First-principles data

Compound	Symmetry	Theory	Result
SiC3H9Cl	P21/m	r2SCAN+rVV10	distance between the nearest carbon and hydrogen atoms 1.09 Å; distance between the nearest silicon and carbon atoms 1.85 Å; distance between the nearest silicon and chlorine atoms 2.11 Å
hexagonal YCuGe	P63/mmc, No. 194	DFT (r2SCAN)	distance between the nearest copper and germanium atoms 2.41 Å; distance between the nearest yttrium and copper atoms 3.07 Å
ScMgCu2	P63/mmc	DFT (r2SCAN)	nearest-neighbour spacing d(Cu–Cu) 2.50 Å; distance between the nearest magnesium and copper atoms 2.64 Å; distance between the nearest scandium and copper atoms 2.68 Å
monoclinic La8FeAg2	C2/m, No. 12	DFT (r2SCAN)	distance between the nearest lanthanum and silver atoms 3.05 Å; distance between the nearest lanthanum and iron atoms 3.13 Å
tetragonal NbRu3Si2	P4/mmm, No. 123	DFT (r2SCAN)	distance between the nearest ruthenium and silicon atoms 2.47 Å; distance between the nearest niobium and ruthenium atoms 2.79 Å
monoclinic ZnAl2Cl8	C2/m, No. 12	r2SCAN+rVV10	distance between the nearest aluminum and chlorine atoms 2.09 Å; distance between the nearest zinc and chlorine atoms 2.44 Å
orthorhombic Ba4AgSe3	Pmmm, No. 47	r2SCAN+rVV10	distance between the nearest barium and selenium atoms 3.26 Å; distance between the nearest silver and barium atoms 3.31 Å
monoclinic CsRh5Te8	C2/m, No. 12	r2SCAN+rVV10	distance between the nearest rhodium and tellurium atoms 2.62 Å; distance between the nearest cesium and tellurium atoms 3.76 Å